DFT results

PtPd2 in I4/mmm / PBE / volume: 15.4 Å³ per atom
GaCsS2-mC16, (001) facet, 13.8 Å slab / PBE / electron affinity: 2.59 eV
Cu3InO2 in R-3m, no. 166, Pb(In), 1/4 substitution / PBE (remark: doubtful) / density of states within about 0.4 eV of the Fermi level: 0.182 states/eV per atom
Al2InP2As in P3m1, no. 156, (11-20) facet, 10.0 Å slab / PBE0@PBE / electron affinity: 3.94 eV
Ge4Si3C in P3m1, no. 156 / TPSS / density of states within about 0.4 eV of the Fermi level: 0.124 states/eV per atom
NbTaO5 in Pm, no. 6, (001) biaxial strain ε∥ = +2.4%, ordered-cell indexing / PBE0 / theoretical widest gap near the Fermi level: 3.537 eV / theoretical gap between filled and empty levels: 3.537 eV
CoSr2H6 in Fm-3m, no. 225, Bi(Sr), 1/8 substitution / PBE / density of states within about 0.4 eV of the Fermi level: 0.203 states/eV per atom
α′-FeCo / r²SCAN / density of states at the Fermi level: 0.324 states/eV per atom / mean Fermi velocity: 6.366 10⁵ m/s / spin polarisation near the Fermi level: -12.17 % / largest spin moment on one atom: 3.112 μB [measured: ordered moment 3 μB (B2, for Fe, ordered alloy, approximate value, polarised neutron diffraction)]